Computed values

Within DFT (r2SCAN), an O atom (bonded to 2 In and 2 Ga; 3.40 Å from the defect) at an O vacancy (charge 0; the missing O was bonded to 2 In and 1 Ga; nearest metals Ga at 1.6 Å, In at 2.0 Å, In at 2.6 Å, In at 3.1 Å and In at 3.4 Å) in amorphous indium-gallium oxide (2:1 In:Ga) (remark: not checked against measurements; a learned potential made the glass; with the core hole its sign may differ) is found to have an initial-state O 1s binding-energy shift (relative to its element's mean in the defect-free film) of 0.67 eV and an initial-state O 1s binding-energy shift (relative to the same atom without the defect) of 0.20 eV.
Within optB86b-vdW on r2SCAN geometries, cadmium replacing carbon (CdC) in NbC (space group Fm$\bar{3}$m, No. 225) (rich limits set by the pure elements or spontaneous vacancies, ignoring other compounds) (remark: not checked against measurements) is found to have a solution energy (Nb-rich, Cd from bulk Cd) of 5.81 eV and a solution energy (C-rich, Cd from bulk Cd) of 5.93 eV.
Within rev-vdW-DF2, an ordered monolayer of the alkyne C8H6 (R-C≡CH → RCC* + ½ H2, R = phenyl) on pristine TiN(100) (4.48 molecules per nm², 2 per cell) is found to have a mean number of bonds to the surface of 1 per molecule and a mean bond length from the molecule's C to the surface's Ti of 2.07 Å.
the decomposition of adsorbed Mo(NH$_2$)(CO)$_5$ to adsorbed Mo(NH$_2$)(CO)$_4$ and CO over the Mo/N-terminated (001) surface of β-Mo$_2$N was studied in harmonic transition-state theory on optB88-vdW//rev-vdW-DF2 (remark: the same calculation in rev-vdW-DF2 missed its lab check on barriers; a ligand is bound by another atom than usual; only an estimate, as no saddle converged), where its log10 of the backward rate constant in s⁻¹ (300 °C, per site at unit coverages) equals -2.8.
Within a mean-field microkinetic model on RPBE//rev-vdW-DF2 (worse than guessing on published processes), two-step (AB) thermal ALD of Mo on single-crystal Mo(110), A = Mo(C$_6$H$_6$)(CO)$_3$, B = CH$_3$OH (doses: 10 Pa for 2 s then 100 Pa for 10 s, with 5 s purges) (remark: this model missed its lab check; the model has no sink for the precursor's carbon, so any that stays limits growth; saturation is unsure, as dense layers rebuild the surface; no growth of Mo, with solid C favoured; that may be false, as this functional puts deposition too far uphill; the precursor alone deposits more if its residues can form a compound; not yet steady) is found to have a net Mo growth per cycle (400 °C) of 0.13 atoms/nm².
A Ga atom (bonded to 4 O; 2.52 Å from the defect) at interstitial H (charge -1; as a hydroxyl; nearest metals Ga at 2.4 Å, Ga at 2.5 Å, Zn at 2.5 Å, In at 2.7 Å and In at 2.7 Å) in amorphous In-Ga-Zn oxide (In:Ga:Zn = 3:2:1) was studied in DFT (r2SCAN) (remark: not checked against measurements; a learned potential made the glass; it may ionize in a larger cell; metals trap two of the electrons, and in HSE06 such forms are almost never as stable as charge +1; without the cell's charged background, about 0.2 eV higher per unit of positive charge; with the core hole its sign may differ), where its initial-state Ga 1s binding-energy shift (relative to its element's mean in the defect-free film) equals -0.42 eV and its initial-state Ga 1s binding-energy shift (relative to the same atom without the defect) equals -0.03 eV.
Within PBEsol ΔSCF on r2SCAN+rVV10 geometries, a surface O atom (bonded to 3 Zn, and to Zr of the adsorbate; 0.1 Å above the adsorbate-free surface's top heavy atom; one of 2 alike) beside the adsorbed product of the step ZrCp(NMe2)3 → Zr(C5H5)(NMe2)2* + NMe2* on clean wz-ZnO(10$\bar{1}$0) surface (coverage 0.75 per nm²) (remark: its lab check passed, but had no case like this; the product may have lower forms) is found to have a core-level O 1s binding energy (from the vacuum level of the adsorbate-free surface, calibrated to one measured line) of 535.66 eV and a core-level O 1s binding-energy shift (relative to the substrate's own line) of 0.04 eV.
Within r2SCAN on HSE06 geometries, a nitrogen–chlorine defect pair (N$_{i}$–Cl$_{C}$) in 4H-SiC (4H polytype, charge -1, spin 1/2, on the hexagonal site of C, about Cs symmetry, nucleus: C with 4 Si at 1.83 to 1.90 Å, 1.9 Å from the atom with the most spin, mean of 3 alike) is found to have a net spin on the atom (in its Voronoi cell) of 0.057 electrons.
Within ωB97M-V/SMD//B3LYP-D4, Sc–O bond cleavage in ScCl$_2$(H$_2$O)-OSc(OH)$_2$(H$_2$O) (a cluster model of Sc$_2$O$_3$) by F⁻ in aqueous solution (3 further explicit waters, etchant at 1 mol/L, an alternative to the lowest path found, a path on which the metal first binds the new group) (remark: this method missed its lab check; the metal has fewer neighbors than in many solids, so may react far more easily than its film; the metal may hold too few waters; ωB97M-V's barriers on metals are below measured ones; forms with a further bridge, which can be much lower, were left out) is found to have a Gibbs energy barrier at 25 °C (largest rise from the reactants or any minimum reached first) of 61.5 kJ/mol.
Within hybrid DFT (HSE06), a lithium–aluminum defect pair (LiGa–AlGa) in monoclinic Ga$_2$O$_3$ (charge +1, spin 3/2, on the Ga site with 4 O at a mean 1.84 Å and the Ga site with 6 O at a mean 2.00 Å, about C1 symmetry, nucleus: O with 1 Al at 1.94 Å, 1 Li at 1.94 Å and 1 Ga at 2.05 Å, with the most spin) (remark: the ground state is unsure) is found to have a net p spin on the atom (in its PAW sphere) of 0.719 electrons.
A C atom (bonded to H and 2 C; one of 4 alike) of intact adsorbed benzotriazole on clean m-ZrO$_2$($\bar{1}$11) (coverage 0.75 per nm²) was studied in r2SCAN ΔSCF on r2SCAN+rVV10 geometries (remark: its lab check passed, but had no case like this), where its core-level C 1s binding energy (from the vacuum level of the adsorbate-free surface, calibrated to one measured line) equals 290.82 eV.
Within RPBE at r2SCAN's lattice, a fluorine–zinc defect pair (F$_{i}$–Zn$_{Ga}$) in GaN (charge -1, Cs symmetry, local vibrational mode: the highest of 6, mostly of atoms other than the defect's F) (remark: may lie within the host's longitudinal optical band) is found to have a harmonic wavenumber of 760 cm-1.
Within HSE06 on r2SCAN geometries, an O atom (bonded to 2 In and 1 Zn; 3.34 Å from the defect) at an O vacancy holding two H (charge 0; as one H on metal and a hydroxyl; the missing O was bonded to 3 In; nearest metals In at 2.0 Å, In at 2.2 Å, In at 2.3 Å, Zn at 3.0 Å and In at 3.2 Å) in amorphous InGaZnO4 (remark: such values missed their lab check; a learned potential made the glass; includes a lasting rearrangement of the glass) is found to have a quadrupole coupling C_Q of ¹⁷O of 3.20 MHz.
Within RPBE//r2SCAN+rVV10, the reaction La* + 3 Cl* + 3 iPrOH(g) → La vacancy + La(OiPr)3(g) + 3 HCl(g) at a top La atom (originally bonded to 8 Cl) on (10$\bar{1}$0) facet of LaCl$_3$ (1.96 nm² cell) (remark: r2SCAN+rVV10 missed its lab check on which materials etch) is found to have an overall reaction energy per atom removed of 4.03 eV.
the gas-phase dissociative ionization e⁻ + VH(OEt)3 → V(OEt)3⁺ + H + 2 e⁻ was studied in PBE0-D3(BJ)//ωB97X-D3(BJ) (remark: not checked against measurements), where its thermochemical threshold energy at 0 K equals 8.47 eV.
Within B2GP-PLYP-D3(BJ)//ωB97X-D3(BJ), the gas-phase dissociative electron attachment e⁻ + In(OH)(Me-amd)2 → In(Me-amd)2 + OH⁻ (Me-amd: N,N'-dimethylacetamidinato) (remark: not checked against measurements) is found to have a thermochemical threshold energy at 0 K of 2.19 eV.